{"formula": "amorphous Si3N4 with 4.3 NH2 and 4.3 NH per nm²", "case": "reaction N-H* + Ti(NMe2)4 → N-Ti(NMe2)3* + HNMe2 (Ti(NMe2)4 = tetrakis(dimethylamido)titanium) at a full inhibitor layer of acetic acid (bound by AcOH + NH2* → C2H3O2* + NH3; 4.3 per nm²), less one molecule per cell,, 1.16 nm² cell, gas at 10 Pa", "xc": "transition-state theory on r²SCAN+rVV10", "remark": "not checked against measurements; from a constrained structure, not a true saddle; its edge-sharing tetrahedra may be unusually reactive; one patch of a glass that a learned potential made; the slab has a lower form; with estimated vibrations", "log10 of the net turnover frequency in s⁻¹ at 150 °C, neglecting competing reactions": -5.1, "log10 of the net turnover frequency in s⁻¹ at 250 °C, neglecting competing reactions": -4.9, "log10 of the net turnover frequency in s⁻¹ at 350 °C, neglecting competing reactions": -4.7}
{"formula": "amorphous HfO2 with 6.7 OH per nm²", "case": "reaction O-[C4H12NSi]* + Hf(MeCp)2Me(OMe) → O-Hf(MeCp)2(OMe)* + [C4H12NSi]Me (Hf(MeCp)2Me(OMe) = methoxo(methyl)bis(methylcyclopentadienyl)hafnium) at a full inhibitor layer of bis(dimethylamino)dimethylsilane (bound by SiMe2(NMe2)2 + H* → SiC4H12N* + C2H7N; 1.7 per nm²), 1.19 nm² cell, gas at 10 Pa", "xc": "transition-state theory on ωB97M-V//r²SCAN+rVV10", "remark": "not checked against measurements; from a constrained structure, not a true saddle; one patch of a glass that a learned potential made; other bonds change too; the final products' energy is unknown; with estimated vibrations", "log10 of the net turnover frequency in s⁻¹ at 150 °C, neglecting competing reactions": -42.3, "log10 of the net turnover frequency in s⁻¹ at 250 °C, neglecting competing reactions": -35.0, "log10 of the net turnover frequency in s⁻¹ at 350 °C, neglecting competing reactions": -30.0}
{"formula": "Cu2O(100) with bridging OH at an areal density of 5.6/nm², standing in for copper's native oxide", "case": "reaction [C6H6N]* + MoCl5 → Cl* + [C6H6N]MoCl4 at a full inhibitor layer of aniline (bound by aniline + OH* → C6H6N* + H2O; 4.2 per nm²), less one molecule per cell,, at a gas pressure of 10 Pa, in a 1.43 nm² simulation cell", "xc": "transition-state theory on optB88-vdW//r²SCAN+rVV10", "remark": "not checked against measurements; a structure isn't fully relaxed; from a constrained structure, not a true saddle; the adsorbed precursor is ionized, so this holds only at about one per cell; with estimated vibrations", "log10 of the net turnover frequency in s⁻¹ at 250 °C, neglecting competing reactions": -3.3, "log10 of the net turnover frequency in s⁻¹ at 400 °C, neglecting competing reactions": -0.2, "log10 of the net turnover frequency in s⁻¹ at 550 °C, neglecting competing reactions": 0.1}
{"formula": "Cl-passivated Si(100)-2×1 with each dimer atom bonded to one Cl", "case": "reaction SiCl4 → SiCl3* + Cl* (opening one of the surface's Si-Si bonds), at a gas pressure of 10 Pa, in a 1.18 nm² simulation cell", "xc": "transition-state theory on optB88-vdW//r²SCAN+rVV10", "remark": "r2SCAN+rVV10 missed its lab check on sticking probabilities; the product can fall back, so it assumes a further step that takes 1 s", "log10 of the net turnover frequency in s⁻¹ at 150 °C, neglecting competing reactions": -38.3, "log10 of the net turnover frequency in s⁻¹ at 250 °C, neglecting competing reactions": -30.9, "log10 of the net turnover frequency in s⁻¹ at 350 °C, neglecting competing reactions": -26.6, "log10 of the net turnover frequency in s⁻¹ at 450 °C, neglecting competing reactions": -24.6}